First-principles data

rev-vdW-DF2//r2SCAN+rVV10 run on Si₀.₅Ge₀.₅(100) with Si–Ge dimers each carrying OH on the Si and H on the Ge, the OH alternating sides along the row, reaction O-H* + MoO2Cl2 → O-MoO2Cl* + HCl at a full inhibitor layer of (dimethylamino)trimethylsilane (bound by SiMe3(NMe2) + H* → SiC3H9* + C2H7N; 3.3 per nm²), less one molecule per cell,, simulation cell cross-section 1.22 nm² (remark: not checked against measurements; one random arrangement of the alloy) finished: TS energy relative to separated reactants = -0.02 eV, reaction barrier from the adsorbed state = 0.64 eV, ΔE‡ shift of the TS level by the inhibitor (inhibited − uninhibited, best site on each) = 0.17 eV, reaction energy before product desorption, relative to the separated reactants = -0.20 eV, ΔE_r for non-interacting reactants going to non-interacting products = -0.12 eV
r2SCAN+rVV10 run on amorphous HfO₂ with 6.7 OH/nm², reaction O-H* + GaMe3 → O-GaMe2* + CH4 (GaMe3 = trimethylgallium) at a full inhibitor layer of aniline (bound by aniline + OH* → C6H6N* + H2O; 4.2 per nm²), simulation cell cross-section 1.19 nm² (remark: not checked against measurements; one patch of a glass that a learned potential made) finished: TS energy relative to separated reactants = 0.71 eV, reaction barrier from the adsorbed state = 1.27 eV, ΔE‡ shift of the TS level by the inhibitor (inhibited − uninhibited, best site on each) = 1.36 eV, reaction energy before product desorption, relative to the separated reactants = -1.22 eV, ΔE_r for non-interacting reactants going to non-interacting products = -1.08 eV
rev-vdW-DF2//r2SCAN+rVV10 run on pristine Mo(110), reaction Si(NCO)4 → Si(NCO)3* + NCO* at a full inhibitor layer of aniline (bound by aniline → C6H6N* + ½ H2; 2.6 per nm²), simulation cell cross-section 1.54 nm² (remark: not checked against measurements; an unconfirmed saddle) finished: TS energy relative to separated reactants = 1.13 eV, reaction barrier from the adsorbed state = 1.78 eV, ΔE‡ shift of the TS level by the inhibitor (inhibited − uninhibited, best site on each) = 4.87 eV
optB88-vdW//r2SCAN+rVV10 run on bare Ru(0001), reaction CoCp(CO)2 → C7H4CoO2* + H* (by C-H scission; CoCp(CO)2 = dicarbonyl(cyclopentadienyl)cobalt) at a full inhibitor layer of acetic acid (bound by AcOH → C2H3O2* + ½ H2; 7.6 per nm²), 1.57 nm² cell (remark: not checked against measurements; a structure isn't fully relaxed; a surface atom is drawn up, over an unknown barrier; from a constrained structure, not a true saddle; the inhibitors move aside, over an unknown barrier) finished: TS energy relative to separated reactants = 5.51 eV, reaction barrier from the adsorbed state = 6.08 eV, ΔE‡ shift of the TS level by the inhibitor (inhibited − uninhibited, best site on each) = 7.93 eV
rev-vdW-DF2//r2SCAN+rVV10 run on clean TiN(100), reaction [CH3S]* + Mo(CO)6 → [CH3S]Mo(CO)5* + CO at a full inhibitor layer of methanethiol (bound by MeSH → CH3S* + ½ H2; 6.2 per nm²), simulation cell cross-section 1.78 nm² (remark: not checked against measurements; from a constrained structure, not a true saddle) finished: TS energy relative to separated reactants = 1.33 eV, reaction barrier from the adsorbed state = 1.66 eV
r2SCAN+rVV10 run on 2×1 reconstruction of Si(100) with one NH₂ and one H coadsorbed on each dimer and NH₂ at the same end of every dimer in a row, reaction [C4H9S]* + MoO2Cl2 → Cl* + [C4H9S]MoO2Cl at a full inhibitor layer of butanethiol (bound by BuSH + NH2* → C4H9S* + NH3; 3.4 per nm²), less one molecule per cell,, simulation cell cross-section 1.18 nm² (remark: not checked against measurements) finished: TS energy relative to separated reactants = 0.07 eV, reaction barrier from the adsorbed state = 1.24 eV, reaction energy before product desorption, relative to the separated reactants = -0.76 eV, ΔE_r for non-interacting reactants going to non-interacting products = 0.20 eV
r2SCAN+rVV10 run on pristine Cu(111), reaction C6H9* + H2 → BuCCH + H* at a full inhibitor layer of 1-hexyne (bound by BuCCH → C6H9* + ½ H2; 6.1 per nm²), simulation cell cross-section 1.48 nm² (remark: this method missed its lab check on layers' densities and losses; a higher saddle may lie on the way; a lower path may exist) finished: TS energy relative to separated reactants = 1.29 eV, largest barrier from any local minimum along the path = 1.09 eV
ωB97M-V//r2SCAN+rVV10 run on amorphous SiO₂ with 4.1 OH/nm², reaction O-H* + RuCpEt(CO)2 → O-Ru(C5H5)(CO)2* + C2H6 (RuCpEt(CO)2 = dicarbonyl(cyclopentadienyl)(ethyl)ruthenium) at a full inhibitor layer of acetic acid (bound by AcOH + OH* → C2H3O2* + H2O; 3.4 per nm²), less one molecule per cell,, simulation cell cross-section 1.45 nm² (remark: not checked against measurements; one patch of a glass that a learned potential made; the slab has a lower form) finished: TS energy relative to separated reactants = 0.87 eV, reaction barrier from the adsorbed state = 1.67 eV, ΔE‡ shift of the TS level by the inhibitor (inhibited − uninhibited, best site on each) = 0.81 eV, reaction energy before product desorption, relative to the separated reactants = -0.88 eV, ΔE_r for non-interacting reactants going to non-interacting products = -0.53 eV
rev-vdW-DF2//r2SCAN+rVV10 run on pristine NiSi(010) in the Pnma setting, where b is the smallest lattice parameter, reaction MoO2Cl2 → MoO2Cl2* (between the inhibitors) at a full inhibitor layer of butanethiol (bound by BuSH → C4H9S* + H*; 4.4 per nm²), less one molecule per cell,, simulation cell cross-section 1.13 nm² (remark: not checked against measurements; the reference layer relaxed to a lower form; the slab has a lower form; the top may be a constrained point on the way into the layer) finished: TS energy relative to separated reactants = -0.17 eV, reaction barrier from the adsorbed state = 0.41 eV
rev-vdW-DF2//r2SCAN+rVV10 run on bare W(110), reaction [C6H5N]H* + Ru(EtCp)2 → [C6H5N]Ru(EtCp)* + EtCpH (Ru(EtCp)2 = bis(ethylcyclopentadienyl)ruthenium) at a full inhibitor layer of aniline (bound by aniline → C6H6N* + ½ H2; 2.7 per nm²), 1.48 nm² cell (remark: not checked against measurements) finished: TS energy relative to separated reactants = 2.50 eV, reaction barrier from the adsorbed state = 3.37 eV, reaction energy before product desorption, relative to the separated reactants = 2.46 eV
optB88-vdW//r2SCAN+rVV10 run on amorphous InGaZnO₄ with 6.9 OH/nm², reaction [C6H6N]* + Ru(tmm)(CO)3 → [C6H6N]Ru(tmm)(CO)2* + CO (Ru(tmm)(CO)3 = tricarbonyl(trimethylenemethane)ruthenium) at a full inhibitor layer of aniline (bound by aniline + OH* → C6H6N* + H2O; 4.3 per nm²), simulation cell cross-section 1.16 nm² (remark: not checked against measurements; from a constrained structure, not a true saddle; one patch of a glass that a learned potential made; the slab has a lower form) finished: TS energy relative to separated reactants = 3.17 eV, reaction barrier from the adsorbed state = 3.90 eV
r2SCAN+rVV10 run on bare C54-phase TiSi₂(001), reaction Hf(MeCp)2Me2 → Hf(MeCp)2Me* + Me* (Hf(MeCp)2Me2 = dimethylbis(methylcyclopentadienyl)hafnium), simulation cell cross-section 1.57 nm² (remark: this method missed its lab check on barriers; the saddle may be that of another motion; the slab has a lower form) finished: TS energy relative to separated reactants = -1.18 eV
ωB97M-V//r2SCAN+rVV10 run on amorphous Si₃N₄ with 4.3 NH₂ and 4.3 NH per 100 Å² of surface, reaction [C8H17O3P]H* + Ru(EtCp)2 → [C8H17O3P]Ru(EtCp)* + EtCpH (Ru(EtCp)2 = bis(ethylcyclopentadienyl)ruthenium) at a full inhibitor layer of octylphosphonic acid (bound by OctPO3H2 + NH2* → PC8H18O3* + NH3; 4.3 per nm²), simulation cell cross-section 1.16 nm² (remark: not checked against measurements; from a constrained structure, not a true saddle; its edge-sharing tetrahedra may be unusually reactive; one patch of a glass that a learned potential made; the slab has a lower form) finished: TS energy relative to separated reactants = 6.95 eV, reaction barrier from the adsorbed state = 7.68 eV
optB88-vdW//r2SCAN+rVV10 run on amorphous Al₂O₃ with 7.2 OH/nm², reaction [C6H5N]H* + InMe3 → [C6H5N]InMe2* + CH4 (InMe3 = trimethylindium) at a full inhibitor layer of aniline (bound by aniline + OH* → C6H6N* + H2O; 4.5 per nm²), less one molecule per cell,, simulation cell cross-section 1.11 nm² (remark: not checked against measurements; one patch of a glass that a learned potential made; the slab has a lower form) finished: TS energy relative to separated reactants = 0.31 eV, reaction barrier from the adsorbed state = 1.54 eV, reaction energy before product desorption, relative to the separated reactants = -1.01 eV, ΔE_r for non-interacting reactants going to non-interacting products = -1.07 eV
r2SCAN+rVV10 run on bare Pt(111), reaction Ru(tmm)(CO)3 → C7H5O3Ru* + H* (by C-H scission; Ru(tmm)(CO)3 = tricarbonyl(trimethylenemethane)ruthenium) at a full inhibitor layer of acetic acid (bound by AcOH → C2H3O2* + ½ H2; 7.2 per nm²), 1.67 nm² cell (remark: not checked against measurements; a structure isn't fully relaxed; an inhibitor lifts off the surface, over an unknown barrier; from a constrained structure, not a true saddle; includes a rearrangement of the surface; other bonds change too; the inhibitors move aside, over an unknown barrier) finished: TS energy relative to separated reactants = 3.47 eV, reaction barrier from the adsorbed state = 3.84 eV, ΔE‡ shift of the TS level by the inhibitor (inhibited − uninhibited, best site on each) = 6.50 eV
optB88-vdW//r2SCAN+rVV10 run on amorphous MoO3 with 4.1 OH per nm² (a model of molybdenum's native oxide), reaction Ru(EtCp)2 → C14H17Ru* + H* (by C-H scission; Ru(EtCp)2 = bis(ethylcyclopentadienyl)ruthenium) at a full inhibitor layer of butylphosphonic acid (bound by BuPO3H2 + OH* → PC4H10O3* + H2O; 3.4 per nm²), 1.46 nm² cell (remark: not checked against measurements; a structure isn't fully relaxed; from a constrained structure, not a true saddle; one patch of a glass that a learned potential made) finished: TS energy relative to separated reactants = 1.54 eV, reaction barrier from the adsorbed state = 2.60 eV, ΔE‡ shift of the TS level by the inhibitor (inhibited − uninhibited, best site on each) = 1.66 eV
optB88-vdW//r2SCAN+rVV10 run on wurtzite CoO(0001) with 5.7 bridging OH per nm² (a model of cobalt's native oxide), reaction MoO2Cl2 → MoO2Cl* + Cl* at a full inhibitor layer of aniline (bound by aniline + OH* → C6H6N* + H2O; 3.6 per nm²), 1.40 nm² cell (remark: not checked against measurements; a higher saddle may lie on the way; from a constrained structure, not a true saddle; this method nearly closes the oxide's gap) finished: TS energy relative to separated reactants = -1.88 eV, reaction barrier from the adsorbed state = 0.21 eV, ΔE‡ shift of the TS level by the inhibitor (inhibited − uninhibited, best site on each) = 0.39 eV
r2SCAN+rVV10 run on pristine Rh(111), reaction Hf(NMe2)4 → C8H23HfN4* + H* (by C-H scission; Hf(NMe2)4 = tetrakis(dimethylamido)hafnium) at a full inhibitor layer of aniline (bound by aniline → C6H6N* + ½ H2; 3.0 per nm²), less one molecule per cell,, simulation cell cross-section 0.99 nm² (remark: not checked against measurements; r2SCAN+rVV10's magnetism here may be an artefact) finished: TS energy relative to separated reactants = -1.14 eV, reaction barrier from the adsorbed state = 0.30 eV, ΔE‡ shift of the TS level by the inhibitor (inhibited − uninhibited, best site on each) = 2.49 eV, reaction energy before product desorption, relative to the separated reactants = -1.77 eV
r2SCAN+rVV10 run on hydroxylated monoclinic ZrO2(-111), with 4.5 bridging OH per nm², carrying the product of Mo(PhEt)2 → Mo(PhEt)* + PhEt, reaction Mo(PhEt)* + H2 → MoH(PhEt·H)*, simulation cell cross-section 1.33 nm² (remark: not checked against measurements; a lower path may exist; the precursor's own reaction is doubtful) finished: TS energy relative to separated reactants = 0.17 eV
rev-vdW-DF2//r2SCAN+rVV10 run on amorphous TiO₂ with 4.1 OH/nm², reaction O-[C3H9Si]* + TiCl4 → O-TiCl3* + [C3H9Si]Cl at a full inhibitor layer of (dimethylamino)trimethylsilane (bound by SiMe3(NMe2) + H* → SiC3H9* + C2H7N; 3.4 per nm²), simulation cell cross-section 1.46 nm² (remark: not checked against measurements; one patch of a glass that a learned potential made) finished: TS energy relative to separated reactants = 0.57 eV, reaction barrier from the adsorbed state = 1.26 eV, reaction energy before product desorption, relative to the separated reactants = -0.76 eV, ΔE_r for non-interacting reactants going to non-interacting products = -0.36 eV
RPBE//r2SCAN+rVV10 run on pristine cubic TaN(100), distorted, reaction Ru(dmbd)(CO)3 → C9H9O3Ru* + H* (by C-H scission, on the surface's metal atoms; Ru(dmbd)(CO)3 = tricarbonyl(2,3-dimethylbutadiene)ruthenium), simulation cell cross-section 1.54 nm² (remark: r2SCAN+rVV10 missed its lab check on barriers; a structure isn't fully relaxed; its electronic state is in doubt; other bonds change too; the ideal slab's distortion is peculiar to this cell) finished: TS energy relative to separated reactants = 0.48 eV